Calculated properties

YSc(BO₃)₂ [R3̄, rhombohedral] was studied in diffusion Monte Carlo on cohesion (with LDA's fixed nodes), where its E_coh (DMC) equals 7.05 eV per atom.
Within diffusion Monte Carlo on cohesion (with LDA's fixed nodes), Rb2AuBi [Cmcm] is found to have an E_coh (DMC) of 2.26 eV per atom.
dilithium tetrafluoroberyllate (Li₂BeF₄) [Fd3̄m, cubic] was studied in diffusion Monte Carlo on cohesion (with LDA's fixed nodes), where its E_coh (DMC) equals 4.78 eV per atom.
Within diffusion Monte Carlo on cohesion (with LDA's fixed nodes), Cs₂₆Al₂P₆Te₇ [P3̄, trigonal] is found to have an E_coh (DMC) of 2.43 eV per atom.
Within diffusion Monte Carlo on cohesion (with LDA's fixed nodes), barium aluminum borate difluoride (BaAl(BO₃)F₂) [P6̄2c, hexagonal] is found to have an E_coh (DMC) of 6.21 eV per atom.
Within diffusion Monte Carlo on cohesion (with LDA's fixed nodes), calcium dicarbide (CaC₂) [P4₂/mnm, tetragonal] is found to have an E_coh (DMC) of 5.80 eV per atom.
Within diffusion Monte Carlo on cohesion (with LDA's fixed nodes), ilmenite-type LiAsO3 [R-3] is found to have an E_coh (DMC) of 4.40 eV per atom.
Within diffusion Monte Carlo on cohesion (with LDA's fixed nodes), Y₃Si₆N₁₁ [P4bm, tetragonal] is found to have an E_coh (DMC) of 6.34 eV per atom.
Within diffusion Monte Carlo on cohesion (with LDA's fixed nodes), ordered BeTe₀.₅Se₀.₅ [I4̄2d, tetragonal] is found to have an E_coh (DMC) of 3.68 eV per atom.
sodium carbodiimide (Na₂CN₂) [C2/m, monoclinic] was studied in diffusion Monte Carlo on cohesion (with LDA's fixed nodes), where its E_coh (DMC) equals 4.44 eV per atom.
Rb3SiTe3 [C2/m] was studied in diffusion Monte Carlo on cohesion (with LDA's fixed nodes), where its E_coh (DMC) equals 3.07 eV per atom.
orthorhombic tellurium(VI) fluoride was studied in diffusion Monte Carlo on cohesion (with LDA's fixed nodes), where its E_coh (DMC) equals 2.97 eV per atom.
B₂O₂S [R32, rhombohedral] was studied in diffusion Monte Carlo on cohesion (with LDA's fixed nodes), where its E_coh (DMC) equals 5.97 eV per atom.
Within diffusion Monte Carlo on cohesion (with LDA's fixed nodes), silicon diiodide (SiI₂) [R3̄, rhombohedral] is found to have an E_coh (DMC) of 2.79 eV per atom.
Mg₂Be₂ON₂ [R3̄m, rhombohedral] was studied in diffusion Monte Carlo on cohesion (with LDA's fixed nodes), where its E_coh (DMC) equals 4.92 eV per atom.
Within diffusion Monte Carlo on cohesion (with LDA's fixed nodes), B6P [R-3m] is found to have an E_coh (DMC) of 6.00 eV per atom.
Experimentally, PbO (P4/nmm) has a cohesive energy of 3.4214 eV per atom (red, 0 K). Within diffusion Monte Carlo on cohesion (with LDA's fixed nodes), tetragonal plumbous oxide is found to have an E_coh (DMC) of 4.19 eV per atom.
BaZr₂F₁₀ [C2/c, monoclinic] was studied in diffusion Monte Carlo on cohesion (with LDA's fixed nodes), where its E_coh (DMC) equals 5.90 eV per atom.
Within diffusion Monte Carlo on cohesion (with LDA's fixed nodes), BeB₂C₂ [Pm, monoclinic] is found to have an E_coh (DMC) of 6.25 eV per atom.
Within diffusion Monte Carlo on cohesion (with LDA's fixed nodes), aluminium monoxycarbide (Al₂CO) [Pna2₁, orthorhombic] is found to have an E_coh (DMC) of 5.80 eV per atom.
Sb₂B₄O₅F₈ [P1, triclinic] was studied in diffusion Monte Carlo on cohesion (with LDA's fixed nodes), where its E_coh (DMC) equals 5.22 eV per atom.
Within diffusion Monte Carlo on cohesion (with LDA's fixed nodes), Zr(HPO₄)F₂ [C2/m, monoclinic] is found to have an E_coh (DMC) of 5.57 eV per atom.
Experiment gives Sc2S3 (Fddd) a cohesive energy of 5.71 eV per atom (heats of formation). Within diffusion Monte Carlo on cohesion (with LDA's fixed nodes), discandium trisulfide (Sc₂S₃) [R3̄c, rhombohedral] is found to have an E_coh (DMC) of 5.36 eV per atom.
Within diffusion Monte Carlo on cohesion (with LDA's fixed nodes), B6S [R-3m] is found to have an E_coh (DMC) of 5.86 eV per atom.